First-principles data

[DFT (PBEsol)] β-Si3N4 (space group P63/m), S migration by the interstitial mechanism, path: the lowest for long-range travel along one line, charge 0 (remark: not checked against measurements): activation barrier for hopping = 0.70 eV, ΔV_m (> 0 if the migration barrier rises under compression) = -1.7 Å^3, slope of migration energy vs. tensile biaxial strain in the (001) plane = 35 meV/%, lower limit over orientations of the slope of hopping barrier versus tensile strain, uniaxial loading along [100] = -92 meV/%, largest (most positive) strain coefficient of the migration energy among orientations, under uniaxial tension along [100] = 78 meV/%
[RPBE] Re2Al (space group I4/mmm, No. 139), interstitial Al (Al_i) (remark: the same calculation in r2SCAN missed its lab check on diffusion in compounds; a lower path may exist): in-plane migration energy E_m (⊥ c) = 0.09 eV, activation energy for diffusion in the basal plane (formation + migration), stoichiometric crystal at 300 °C = 7.13 eV, basal-plane migration barrier relative to the lowest metastable state on the path = -0.03 eV, migration barrier along c = 1.18 eV, activation enthalpy for diffusion parallel to c, ΔH_f + ΔH_m, at stoichiometry and 300 °C = 8.22 eV, migration barrier along the c axis relative to the lowest metastable state on the path = 1.06 eV
[RPBE] Nb, Nb-vacancy-assisted migration of Nb-site Pt, path: the lowest for long-range travel (remark: an unconfirmed saddle): activation barrier for hopping = 1.41 eV
[optB86b-vdW on r²SCAN geometries] Rh (space group Fm-3m, No. 225), vacancy-mediated migration of La, on Rh's site, paired with a vacancy of Rh (remark: not checked against measurements): migration energy for three-dimensional diffusion = 2.01 eV, maximum saddle-point energy of the dopant-moving jumps, with the lowest dopant–vacancy pair as zero = 2.01 eV, solute–vacancy binding energy (positive = attractive) = 1.15 eV